cubic CsBiO3 (Pm-3m, No. 221), -2.4% uniaxial strain along [001], other dimensions held; DFT-LDA; energy difference ΔE with respect to the unstrained lattice 6.718 meV atom⁻¹; tension-positive uniaxial stress -5.570 GPa
rock-salt YN (Fm-3m), -3% uniaxial strain along [110]; GGA-PBE; energy difference ΔE with respect to the unstrained lattice 13.24 meV atom⁻¹; tension-positive uniaxial stress -9.488 GPa
tetragonal SnSi7Ge8 (P-4m2, No. 115), +3% shear strain between [001] and [100]; GFN1-xTB (tight binding); energy difference ΔE with respect to the unstrained lattice 2.813 meV atom⁻¹; stress in shear 1.273 GPa
trigonal In4GaAlN6 (P3m1, No. 156), +2% uniaxial strain along [11-20], other dimensions held; PET-OMat-S (machine-learned potential); energy difference ΔE with respect to the unstrained lattice 3.876 meV atom⁻¹; tension-positive uniaxial stress 4.215 GPa
monoclinic Al4NPAs2 (Cm, No. 8), +1.5% biaxial strain in the (001) plane; GFN1-xTB (tight binding); energy difference ΔE with respect to the unstrained lattice 2.855 meV atom⁻¹; mean in-plane stress (negative in compression) 1.589 GPa
quartz (SiO2) (P3_221, No. 154), +2.4% biaxial strain in the (0001) plane; GGA-PBEsol; energy difference ΔE with respect to the unstrained lattice 2.495 meV atom⁻¹; mean in-plane stress (negative in compression) 1.641 GPa
InS, atomically thin sheet, +1.5% biaxial strain in its plane; PBEsol+D3; energy difference ΔE with respect to the unstrained lattice 3.490 meV atom⁻¹; avg. in-plane σ_2D (tension > 0) 1.121 N/m
stannite Cu2CdSnSe4 (I-42m, No. 121), +3% uniaxial strain along [110]; PET-MAD-S 1.6+D3(BJ) (machine-learned potential); energy difference ΔE with respect to the unstrained lattice 3.702 meV atom⁻¹; tension-positive uniaxial stress 1.652 GPa
Ag6Cr2O8BrCl (P4mm), -2% uniaxial strain along [100]; DFT-LDA; energy difference ΔE with respect to the unstrained lattice 1.011 meV atom⁻¹; tension-positive uniaxial stress -1.083 GPa
Mn2AsPS6, atomically thin sheet, +3% biaxial strain in its plane; GGA-PBEsol (remark: doubtful); energy difference ΔE with respect to the unstrained lattice 16.06 meV atom⁻¹; avg. in-plane σ_2D (tension > 0) 2.897 N/m
Hg4Zn4S7Se (P3m1), -1.5% uniaxial strain along [0001]; r2SCAN+D4 (remark: doubtful: it includes the strain energy of another functional's geometry); energy difference ΔE with respect to the unstrained lattice -0.383 meV atom⁻¹
orthorhombic Co2RuO4 (Imma, No. 74), +1% uniaxial strain along [010]; CHGNet 0.3.0 (machine-learned potential); energy difference ΔE with respect to the unstrained lattice 0.308 meV atom⁻¹; tension-positive uniaxial stress 0.932 GPa